{"formula": "tetragonal ScTaO₄", "sg": "P4̄m2, #115", "xc": "LDA", "calculated band gap [eV]": 2.50}
{"formula": "tetragonal Dy₂O₂Te", "sg": "I4/mmm, #139", "case": "(001) in-plane biaxial strain of -0.75%", "xc": "CHGNet 0.3.0 (machine-learned potential)", "E_strain [meV per atom]": 1.017, "average in-plane stress (tensile positive) [GPa]": -1.197}
{"formula": "trigonal Cd₂HgSe₃", "sg": "P3m1, #156", "xc": "B3LYP", "calculated lowest direct band-gap energy E_dir [eV]": 0.988}
{"formula": "tetragonal Li₂VSe₂", "sg": "P4̄m2, #115", "xc": "PBEsol", "magnetization M [Bohr magnetons per atom]": 0.60}